DFT results

Compound & Symmetry & Case & Theory & Remark & Result \\
\hline
Cd$_3$PbTeSSe$_2$ & #8 & - & PET-OMat-S (machine-learned potential) & - & mean atomic volume 32.0 A^3/atom \\
Zn$_2$SiS$_4$ & #227 & - & AM05 & doubtful: it includes the strain energy of another functional's geometry & formation energy from the elements -0.46 eV atom⁻¹ \\
BrCs$_2$F$_4$OTa & I4mm, #107 & - & r2SCAN & - & formation energy from the elements -3.05 eV atom⁻¹ \\
NaLi2P & Fm-3m & - & PET-OMat-S (machine-learned potential) & - & polycrystalline longitudinal sound velocity 6.360 km/s; v$_t$ (polycrystal) 3.788 km/s; elastic-constant Debye temperature T$_D$ 503.8 K \\
IrLiS$_2$ & #166 & - & HSE06 & - & theoretical E$_{gap}$ 2.13 eV \\
AuCoSr$_2$P$_2$ & #187 & - & PBEsol & without LO-TO splitting & highest Γ-point phonon frequency 329 cm^-1 \\
ScLaAsTe & #160 & - & PET-OMat-S (machine-learned potential) & - & frequency of the lowest Γ-point optical mode (negative values denote imaginary frequencies) 100.2 cm^-1 \\
SnGeSeTe & #99 & pressure: 1.5 GPa & r2SCAN & doubtful: the cell's symmetry or starting geometry may have kept it from a lower structure & mean atomic volume 27.3 A^3/atom \\